Calculated properties

formula, symmetry, system, expt., functional, remark, result
alpha-Ga2O3, R-3c, "(0001) surface, 9.1 Å film", "bulk Ga2O3 (α, corundum, R-3c): band gap 5.1 eV", LDA, -, theoretical band gap 2.55 eV
indium gallium nitride InGaN₂, Cm, -, -, PBEsol, -, separation of the closest pair of atoms 1.930 Å
MoSeTe, P6̄m2, "chromium substitutional on molybdenum (next to 6 Se), 1 out of 8", -, vdW-DF-C09, doubtful: it includes the strain energy of another functional's geometry, ΔE_sub 0.95 eV
Hf₂S₂TeSe, P3m1, "neutral sulfur vacancy (site 2 of 4), supercell of 36 atoms", -, PBE+D3(BJ), doubtful, average DOS within approximately ±0.4 eV of the Fermi level 0.261 states/eV per atom
magnesium zinc fluoride MgZnF₄, Cmmm, "(100) surface, slab thickness = 12.9 Å", -, LDA, -, average nearest-neighbor distance ⟨dNN⟩ 1.939 Å; slab thickness between the outermost nuclei 12.35 Å; separation of the closest pair of atoms 1.876 Å
scandium indium nitride ScInN₂, P4/mmm, "(110) surface, slab thickness = 9.1 Å", -, HSE06, -, ionisation energy 4.26 eV
scandium gallium nitride Sc₅GaN₆, C2/m, "(100) surface, slab thickness = 13.5 Å", -, PBE, -, average nearest-neighbor distance ⟨dNN⟩ 2.189 Å; slab thickness between the outermost nuclei 11.17 Å; separation of the closest pair of atoms 2.162 Å
WZ aluminium arsenide, -, "neutral aluminum interstitial, 48-atom cell, As-rich growth conditions", -, PET-OMat-S (machine-learned potential), -, formation enthalpy 3.54 eV